Simulation summary

Within r²SCAN, Cu₃Sb in Cmcm is found to have a V/N of 17.5 Å^3/atom.

GaAg₂₀Co₁₇Ge₃ in P3̄ was studied in r²SCAN, where its V/N equals 14.4 Å^3/atom.